[r2SCAN] zirconium (Zr) in P6_3/mmc, interstitial Li (Li_i) diffusion: Li magnetic moment at the saddle point = 0 Bohr magnetons, defect relaxation volume in the saddle-point configuration = 14.3 Å^3, nearest lithium-zirconium distance at the transition state = 2.44 Å